| formula | symmetry | system | functional | intrinsic resistivity at 300 K [μΩ·cm] | experiment |
|---|---|---|---|---|---|
| Rh2Cu | I4/mmm | on the lattice of Au2Cu | DFT-r2SCAN | 33.0 | - |
| TaTi3Si2Ge2 | Pm | - | DFT-r2SCAN | 35.4 | - |
| CdYZn4 | P6/mmm | - | DFT-r2SCAN | 22.6 | - |
| CaLaInSn | F-43m | - | DFT-PBEsol | 49.8 | - |
| HfTiNbAu | P4mm | - | DFT-PBEsol | 26.7 | - |
| BaZnGa2Al | I-4m2, no. 119 | - | DFT-PBEsol | 22.1 | - |
| Zr2CO | R-3m, no. 166 | at 6 GPa | DFT-PBEsol | 13.7 | - |
| MgLuScIn | F-43m, no. 216 | on the lattice of MgLaScIn | DFT-r2SCAN | 27.1 | - |
| TaGe2 | Fddd, no. 70 | - | DFT-r2SCAN | 37.9 | TaGe2 (CrSi2 type, P6222): resistivity 35 μΩ cm (298 K) |
| CaZnAl | Imma, no. 74 | - | DFT-PBEsol | 15.2 | - |
| Ca2Au | I4/mmm | on the lattice of Ca2Rh | DFT-r2SCAN | 10.2 | - |
| Zr2B | R3m, no. 160 | - | DFT-PBEsol | 78.1 | - |